rev-vdW-DF2 run on r-BS (R-3m) finished: calculated lowest direct bandgap = 3.176 eV
HISS+SOC run on ordered AlP0.5Sb0.5 (R3m), at the lattice parameters of Ga2PSb finished: calculated lowest direct bandgap = 1.409 eV
hybrid DFT (HSE06) run on Hf2TiGeO8 (C222) finished: calculated lowest direct bandgap = 4.704 eV
hybrid DFT (HSE06) run on ordered Cd0.4Zn0.6S0.2Se0.8 (R3m), -1.5% (11-20) biaxial strain finished: calculated lowest direct bandgap = 1.841 eV, strain energy per atom = 3.625 meV/atom, avg. in-plane stress (+ = tension) = -1.570 GPa
hybrid DFT (HSE06) run on Ag4HClBr2 (P2/m) finished: calculated lowest direct bandgap = 1.775 eV
hybrid DFT (HSE06) run on Pb8SSe3Te4 (R-3m) finished: calculated lowest direct bandgap = 0.950 eV, harmonic mean of the directional hole effective masses = 0.127 m0
HSEsol run on 2H-WSe2 (P63/mmc), -1% uniaxial strain along [11-20] finished: calculated lowest direct bandgap = 1.983 eV; vs observed: unstrained WSe2 (2H, P63/mmc): smallest direct gap 1.71 eV (77 K, A exciton transition energy, exciton binding not added)
DFT-LDA run on Zn4AsPN6 (Cm), -1% (010) biaxial strain finished: calculated lowest direct bandgap = 2.703 eV